First-principles data

Calculations on K₂Pd₂CoS₄ (potassium palladium cobalt sulfide) [Fmmm, no. 69] (non-spin-polarized) with DFT (PBEsol) yield an electronic density of states near the Fermi level (within about 0.4 eV) of 0.582 states/eV per atom and a total energy with respect to the ferromagnetically initialised solution of 232.2 meV per Co atom.